Formula & Space group & Case & Method & Remark & Result \\
\hline
CuAl2-type FeGe2 & - & antimony-for-iron substitution, 1 out of 8 & r2SCAN & - & substitution energy 2.8 eV \\
Fe8MnSi15 & I4mm & - & rVV10 & - & density of electronic states g(E) within roughly 0.4 eV on either side of the Fermi level 0.401 states/eV per atom; degree of spin polarisation around EF 9.51 %; maximum site-projected spin moment 3.052 μ_B \\
tetragonal Al1 Y2 Zn1(110) slab & P4/mmm & 10.0 Å thick & HSE06 & - & theoretical energy band gap 0.0 eV \\
monoclinic Mg4 O8 Si1 Ti1 & C2/m & bismuth-for-silicon substitution, 1 out of 4 & DD-PBE0 & doubtful & theoretical largest energy gap near the Fermi level 2.168 eV \\